Simulation summary

| crystal | symmetry | system | experiment | functional | remark | result |
|---|---|---|---|---|---|---|
| tetragonal PdRhBaSb2 | P4/nmm | (100) facet, d_slab = 9.4 Å | - | DFT (r2SCAN) | - | mean nearest-neighbour distance 2.753 Å; separation of the film's two opposite outermost atomic planes 7.385 Å; shortest nearest-neighbor distance 2.574 Å |
| δ-TaNO | - | (100) facet, d_slab = 7.8 Å | bulk TaNO (P21/c): band gap 2.4 eV (powder, metal-loaded photocatalyst) | HSEsol+SOC | - | computed electronic band gap 3.04 eV |
| B1 PbSe | - | neutral selenium vacancy, 32-site supercell | - | HSEsol | - | net μ_spin per cell 0.000 μB; max. atomic spin moment ms 0.000 μB |
| tetragonal BiCuBa | I41md | (110) facet, d_slab = 8.3 Å | - | hybrid DFT (HSE06) | - | electron affinity χ 2.99 eV |
| tetragonal Nb2BaLi2O7 | I4/mmm | neutral niobium antisite on the lithium site, 24-site supercell | - | DFT (PBEsol) | doubtful: the moment doesn't fit the electron count, so bands are partly filled on this k-mesh | net μ_spin per cell 0.672 μB; max. atomic spin moment ms 0.203 μB |
| triclinic KSO4 | P-1 | fluorine substituting for oxygen (site 4 of 4), substituted fraction x = 1/16 | - | DD-r²SCANH | doubtful | computed widest band gap in the vicinity of the Fermi level 5.563 eV |
| perovskite GaLuO3 | - | (100) facet, d_slab = 8.3 Å | - | hybrid DFT (HSE06) | - | computed electronic band gap 4.02 eV |
| trigonal V2Nb3C2N3 | P3m1 | molybdenum substituting for niobium (site 1 of 3), substituted fraction x = 1/12 | - | DFT (PBEsol) | - | electronic DOS in a window of about ±0.4 eV centered on the Fermi energy 0.490 states/eV per atom |
| L21 GaCo2V | - | (110) facet, d_slab = 8.0 Å | - | DFT (PBEsol) | - | mean nearest-neighbour distance 2.350 Å; separation of the film's two opposite outermost atomic planes 6.420 Å; shortest nearest-neighbor distance 2.277 Å |
| MoPd6Zn | P4/mmm | neutral Mo-on-Zn antisite, 32-atom cell, from the pure elements | - | PET-OMat-S (machine-learned potential) | - | formation energy E_f 1.95 eV |
| tetragonal BiPd4Pt4 | I4/mmm | - | - | DFT (r2SCAN) | - | lattice parameter a 8.520 Å; lattice parameter c 3.965 Å |
| cubic CoSe2 | Fd-3m | - | CoSe2 (phase not stated): formation enthalpy -118.4 kJ/mol (298.15 K, direct synthesis calorimetry) | DFT (r2SCAN) | doubtful: it includes the strain energy of another functional's geometry | ΔHf -0.27 eV atom⁻¹ |